DFT results

formula  symmetry  case  method  remark  result
monoclinic HfO$_{2}$  P2$_{1}$/c, #14  O-site N next to O-site N, charge -1, spin 1/2, on the O site with 4 Hf at a mean 2.20 Å and the O site with 4 Hf at a mean 2.20 Å, about Ci symmetry, nucleus: O with 4 Hf at 2.14 to 2.26 Å, 2.78 Å from the atom with the most spin, mean of 2 alike  DFT-HSE06  this charge is never the stable one  ¹⁷O hyperfine coupling (A$_{xx}$ + A$_{yy}$ + A$_{zz}$)/3 -4.31 MHz; anisotropic part b of the ¹⁷O hyperfine interaction (A∥ = a$_{iso}$ + 2b) -2.69 MHz; ∫(ρ↑ − ρ↓) dV over the atom's Voronoi cell 0.016 electrons; s-orbital spin population in the atom's PAW sphere 0.001 electrons; PAW-sphere p spin population of the atom 0.012 electrons
quartz (SiO$_{2}$)  P3$_{2}$21, #154  Ir in an interstitial position, charge +1, spin 1, about C2 symmetry, nucleus: O with 2 Si at 1.61 Å, 3.45 Å from the atom with the most spin, mean of 2 alike  DFT-HSE06  -  ¹⁷O hyperfine coupling (A$_{xx}$ + A$_{yy}$ + A$_{zz}$)/3 -1.13 MHz; anisotropic part b of the ¹⁷O hyperfine interaction (A∥ = a$_{iso}$ + 2b) -0.54 MHz; oxygen-17 quadrupole coupling constant (QCC) -5.40 MHz; nuclear quadrupole coupling asymmetry η 0.16; ∫(ρ↑ − ρ↓) dV over the atom's Voronoi cell 0.008 electrons; PAW-sphere p spin population of the atom 0.003 electrons